| crystal | symmetry | case | method | result |
|---|---|---|---|---|
| tetragonal TiRhPtZn | I-4m2 | (100)-oriented surface, 6.0 Å thick film | DFT-r2SCAN | mean distance to the nearest neighbour 2.593 Å; distance between the film's outermost nuclei 4.457 Å; shortest distance between two atoms 2.516 Å |
| Cu2MoBr6 | R-3 | sheet, 2 layers | r2SCAN+D3(BJ) | mean distance to the nearest neighbour 2.367 Å; height between the outermost atoms 9.251 Å; mean spacing of the layers 6.162 Å |
| tetragonal Pt3Zn2 | P4/mmm | (110)-oriented surface, 7.9 Å thick film | DFT-r2SCAN | mean distance to the nearest neighbour 2.627 Å; distance between the film's outermost nuclei 6.247 Å; shortest distance between two atoms 2.584 Å |
| orthorhombic Sr3Ga4 | Immm | (100)-oriented surface, 6.4 Å thick film | DFT-r2SCAN | mean distance to the nearest neighbour 2.818 Å; distance between the film's outermost nuclei 4.263 Å; shortest distance between two atoms 2.443 Å |
| rhombohedral La2GaTe | R-3m | (11-20)-oriented surface, 6.5 Å thick film | DFT-r2SCAN | mean distance to the nearest neighbour 2.988 Å; distance between the film's outermost nuclei 5.266 Å; shortest distance between two atoms 2.545 Å |
| rhombohedral ordered PbS0.2Te0.8 | R-3m | (11-20)-oriented surface, 9.0 Å thick film | DFT-HSE06 | mean distance to the nearest neighbour 2.954 Å; distance between the film's outermost nuclei 7.231 Å; shortest distance between two atoms 2.729 Å |
| tetragonal SrCuPtGe2 | I-4m2 | (100)-oriented surface, 6.4 Å thick film | DFT-r2SCAN | mean distance to the nearest neighbour 2.586 Å; distance between the film's outermost nuclei 4.736 Å; shortest distance between two atoms 2.382 Å |
| trigonal Be2HgZnTe4 | P3m1 | (11-20)-oriented surface, 6.3 Å thick film | DFT-HSE06 | mean distance to the nearest neighbour 2.495 Å; distance between the film's outermost nuclei 5.120 Å; shortest distance between two atoms 2.358 Å |